{"compound": "La3ZnGe", "space_group": "P-1", "method": "r²SCAN", "electrons per atom (filled shells, La 5d)": 2.3, "band centre from the Fermi level (filled shells, La 5d) [eV]": -1.36, "electrons per atom (filled shells, La 4f)": 0.1, "band centre from the Fermi level (filled shells, La 4f) [eV]": -0.98, "electrons per atom (filled shells, Zn 3d)": 9.9, "band centre from the Fermi level (filled shells, Zn 3d) [eV]": -7.16}
{"compound": "Sn2Zn3La3", "space_group": "No. 63", "method": "r²SCAN", "electrons per atom (filled shells, La 5d)": 2.3, "band centre from the Fermi level (filled shells, La 5d) [eV]": -1.60, "electrons per atom (filled shells, La 4f)": 0.1, "band centre from the Fermi level (filled shells, La 4f) [eV]": -1.26, "electrons per atom (filled shells, Zn 3d)": 9.9, "band centre from the Fermi level (filled shells, Zn 3d) [eV]": -7.19}
{"compound": "Ga2Pd4HfSc", "space_group": "No. 187", "method": "r²SCAN", "electrons per atom (filled shells, Ga 4s)": 1.2, "band centre from the Fermi level (filled shells, Ga 4s) [eV]": -6.82, "electrons per atom (filled shells, Ga 4p)": 2.4, "band centre from the Fermi level (filled shells, Ga 4p) [eV]": -3.10}
{"compound": "Ba6Sn2NF", "space_group": "Fm-3m", "method": "r²SCAN+rVV10", "electrons per atom (filled shells, N 2p)": 4.8, "band centre from the Fermi level (filled shells, N 2p) [eV]": -2.25, "electrons per atom (filled shells, F 2p)": 5.7, "band centre from the Fermi level (filled shells, F 2p) [eV]": -7.48}
{"compound": "C10H18Cu2N4O10", "space_group": "P-1", "method": "r²SCAN+rVV10", "electrons per atom (filled shells, N 2p)": 4.3, "band centre from the valence band top (filled shells, N 2p) [eV]": -6.08, "electrons per atom (filled shells, H 1s)": 0.5, "band centre from the valence band top (filled shells, H 1s) [eV]": -7.19, "electrons per atom (filled shells, Cu 3d)": 9.3, "band centre from the valence band top (filled shells, Cu 3d) [eV]": -2.11}
{"compound": "La2Pd4ZnSn3", "space_group": "P-4m2", "method": "r²SCAN", "electrons per atom (filled shells, Zn 3d)": 10, "band centre from the Fermi level (filled shells, Zn 3d) [eV]": -7.33, "electrons per atom (filled shells, Sn 5s)": 1.4, "band centre from the Fermi level (filled shells, Sn 5s) [eV]": -7.73, "electrons per atom (filled shells, Sn 5p)": 2.9, "band centre from the Fermi level (filled shells, Sn 5p) [eV]": -2.70}
{"compound": "RaGa2Sb2O7", "space_group": "R32", "method": "r²SCAN", "electrons per atom (filled shells, Sb 5p)": 1.6, "band centre from the valence band top (filled shells, Sb 5p) [eV]": -2.90, "electrons per atom (filled shells, O 2p)": 5.0, "band centre from the valence band top (filled shells, O 2p) [eV]": -2.33}
{"compound": "InZnPtRh", "space_group": "No. 47", "method": "r²SCAN", "electrons per atom (filled shells, Rh 4d)": 8.6, "band centre from the Fermi level (filled shells, Rh 4d) [eV]": -2.26, "electrons per atom (filled shells, Pt 5d)": 9.2, "band centre from the Fermi level (filled shells, Pt 5d) [eV]": -3.41, "electrons per atom (filled shells, Zn 3d)": 10, "band centre from the Fermi level (filled shells, Zn 3d) [eV]": -7.36}
{"compound": "AgCaP", "space_group": "No. 189", "method": "r²SCAN", "electrons per atom (filled shells, Ag 4d)": 9.9, "band centre from the Fermi level (filled shells, Ag 4d) [eV]": -5.33, "electrons per atom (filled shells, P 3p)": 4.7, "band centre from the Fermi level (filled shells, P 3p) [eV]": -3.03}
{"compound": "V3NbSe2S6", "space_group": "No. 25", "method": "r²SCAN+rVV10", "electrons per atom (filled shells, Nb 4d)": 4.0, "electrons per atom (filled shells, V 3d)": 3.8, "band centre from the Fermi level (filled shells, V 3d) [eV]": -2.43, "electrons per atom (filled shells, Se 4p)": 4.3, "band centre from the Fermi level (filled shells, Se 4p) [eV]": -2.93, "electrons per atom (filled shells, S 3p)": 4.4}
{"compound": "Co17YLa", "space_group": "No. 160", "method": "r²SCAN", "electrons per atom (filled shells, La 5d)": 2.7, "band centre from the Fermi level (filled shells, La 5d) [eV]": -2.92, "electrons per atom (filled shells, La 4f)": 0.2, "band centre from the Fermi level (filled shells, La 4f) [eV]": -1.99, "electrons per atom (filled shells, Y 4d)": 2.3, "band centre from the Fermi level (filled shells, Y 4d) [eV]": -2.73}
{"compound": "Pd5Bi2Sb2", "space_group": "C2/m", "method": "r²SCAN", "electrons per atom (filled shells, Pd 4d)": 9.4, "band centre from the Fermi level (filled shells, Pd 4d) [eV]": -3.06, "electrons per atom (filled shells, Bi 6s)": 1.9, "band centre from the Fermi level (filled shells, Bi 6s) [eV]": -10.79, "electrons per atom (filled shells, Bi 6p)": 3.0, "band centre from the Fermi level (filled shells, Bi 6p) [eV]": -3.53}
{"compound": "ZnCuZrSc", "space_group": "No. 216", "method": "r²SCAN", "electrons per atom (filled shells, Zn 3d)": 9.9, "band centre from the Fermi level (filled shells, Zn 3d) [eV]": -7.30}
{"compound": "PtRuWV", "space_group": "No. 47", "method": "r²SCAN", "electrons per atom (filled shells, V 3d)": 3.9, "band centre from the Fermi level (filled shells, V 3d) [eV]": -1.86, "electrons per atom (filled shells, W 5d)": 4.9, "band centre from the Fermi level (filled shells, W 5d) [eV]": -2.93, "electrons per atom (filled shells, Ru 4d)": 7.3, "band centre from the Fermi level (filled shells, Ru 4d) [eV]": -2.81}
{"compound": "Mn2FeGa", "space_group": "Fm-3m", "method": "r²SCAN", "electrons per atom (filled shells, Mn 3d)": 5.7, "band centre from the Fermi level (filled shells, Mn 3d) [eV]": -2.61, "electrons per atom (filled shells, Fe 3d)": 6.8, "band centre from the Fermi level (filled shells, Fe 3d) [eV]": -2.43, "electrons per atom (filled shells, Ga 4s)": 1.3, "band centre from the Fermi level (filled shells, Ga 4s) [eV]": -7.42}
{"compound": "Hf5In3B", "space_group": "P63/mcm", "method": "r²SCAN", "electrons per atom (filled shells, Hf 5d)": 3.0, "band centre from the Fermi level (filled shells, Hf 5d) [eV]": -1.88, "electrons per atom (filled shells, In 5s)": 1.1, "band centre from the Fermi level (filled shells, In 5s) [eV]": -5.99, "electrons per atom (filled shells, In 5p)": 2.4, "band centre from the Fermi level (filled shells, In 5p) [eV]": -2.28}